Simulation summary

transition-state theory on HSE06-D3(BJ)//r2SCAN+rVV10 run on α-cristobalite SiO2(101) with 4.9 Q3 silanols (single Si-OH) per nm², reaction O-H* + SiMe3(NC4H8) → O-SiMe2(NC4H8)* + CH4 (first ligand exchange), lateral cell area of 1.63 nm² (remark: r2SCAN+rVV10 missed its lab check on barriers) finished: log10 of the rate constant of crossing the barrier in s⁻¹ (from the adsorbed state, 100 °C) = -14.6, log10 of the rate constant of crossing the barrier in s⁻¹ (from the adsorbed state, 200 °C) = -9.1, log10 of the rate constant of crossing the barrier in s⁻¹ (from the adsorbed state, 300 °C) = -5.5, log10 of the rate constant of crossing the barrier in s⁻¹ (from the adsorbed state, 400 °C) = -3.0
transition-state theory on ωB97M-V//r2SCAN+rVV10 run on Si(100)-(2×1):H with one H on each dimer atom, etch step (*Si)2(*SiH)SiH + HF(g) + HF(g) → (*Si)2(*SiH)SiF + HF(g) + H2(g) (HF replacing H, with a second HF as the proton's relay), A = 1.18 nm² per surface cell (remark: r2SCAN+rVV10 missed its lab check on barriers) finished: log10 of the rate constant of crossing the barrier in s⁻¹ (from the adsorbed state, 25 °C) = -10.7, log10 of the rate constant of crossing the barrier in s⁻¹ (from the adsorbed state, 250 °C) = -1.2, log10 of the rate constant of crossing the barrier in s⁻¹ (from the adsorbed state, 600 °C) = 3.8
transition-state theory on RPBE//r2SCAN+rVV10 run on otherwise hydrogen-terminated Si(001) 2x1 surface, reaction H* + Cl* → HCl(g) (recombinative desorption) at neighbouring atoms of two dimers in one row (Si-H and Ge-Cl), lateral cell area of 2.36 nm² (remark: r2SCAN+rVV10 missed its lab check on barriers; a lower path may exist; the saddle may be that of another motion) finished: log10 of the rate constant of crossing the barrier in s⁻¹ (400 °C) = -3.2, log10 of the rate constant of crossing the barrier in s⁻¹ (600 °C) = 0.9, log10 of the rate constant of crossing the barrier in s⁻¹ (800 °C) = 3.5, log10 of the rate constant of crossing the barrier in s⁻¹ (1000 °C) = 5.3